Simulation summary

[r2SCAN] CsRb2MnO4 (space group I-4) (remark: doubtful): hole mass (harmonic mean over directions) = 6.144 m_e
[r2SCAN] rhombohedral SrSb₂Sc₂O₇ (space group R32): hole mass (harmonic mean over directions) = 1.579 m_e
[WC] rhombohedral CsScS₂ (space group R3̄m): hole mass (harmonic mean over directions) = 0.503 m_e
[r2SCAN+D3(BJ)] ScIn3S6 (space group R3): hole mass (harmonic mean over directions) = 0.950 m_e
[rev-vdW-DF2] Cd5ZnSe2S2Te2 (space group Cm): hole mass (harmonic mean over directions) = 0.159 m_e, energy of mixing from Cd5ZnSe4Te2 and Cd5ZnS4Te2 in the Cm structure = -1.010 meV/atom
[MVS] rhombohedral RbIrS₂ (space group R3m): hole mass (harmonic mean over directions) = 1.127 m_e
[EV93] tetragonal K₂MnCl₄Br₂ (space group I4/mmm) (remark: doubtful): hole mass (harmonic mean over directions) = 1.536 m_e
[LDA] cubic HfAuIn (space group F4̄3m): hole mass (harmonic mean over directions) = 0.538 m_e
[LDA] rhombohedral Pb₄CdSe₂Te₃ (space group R3m): hole mass (harmonic mean over directions) = 0.194 m_e
[rev-vdW-DF2] rhombohedral NaAgCl₆ (space group R3̄) (remark: doubtful): hole mass (harmonic mean over directions) = 3.587 m_e
[r2SCAN+D3(BJ)-ATM+SOC] SrGaInS4 (space group P4/nbm): hole mass (harmonic mean over directions) = 0.948 m_e
[TASK] triclinic PbB₂ZrS₅O (space group P1) (remark: doubtful): hole mass (harmonic mean over directions) = 0.897 m_e